First-principles data

With HSE06+SOC, we obtain for holes in tetragonal ordered Hf0.5Ti0.5O2 (space group #109) a maximum power factor per unit relaxation time (PF/τ) at 300 K of 5.9 ×10¹⁰ W/(m K² s), a maximum power factor per unit relaxation time (PF/τ) at 600 K of 16 ×10¹⁰ W/(m K² s) and a maximum power factor per unit relaxation time (PF/τ) at 900 K of 30 ×10¹⁰ W/(m K² s).
With r2SCAN, we obtain for triclinic Hg2CdO2(SeO4) (space group #2) a highest infrared-active longitudinal optical mode frequency of 901 cm⁻¹.